| compound | case | theory | result |
|---|---|---|---|
| 4H-carborundum | Al on the C site (Al_C), polytype 4H, h site of the C sublattice, defect charge -1 | r²SCAN | aluminum–silicon distance for the 3 closest silicon neighbors 2.17 Å; k_stretch(Al–Si) for the 3 nearest Si atoms 17.8 eV/Å²; Al–Si distance (4th nearest Si atom) 2.20 Å; bond-stretching force constant k between Al and its 4th closest Si atom 15.9 eV/Å² |
| zinc-blende GeSi | Al on the Ge site (Al_Ge), ordered approximant, net defect charge -1 e | PBEsol | aluminum–silicon distance for the 4 closest silicon neighbors 2.42 Å; k_stretch(Al–Si) for the 4 nearest Si atoms 7.4 eV/Å² |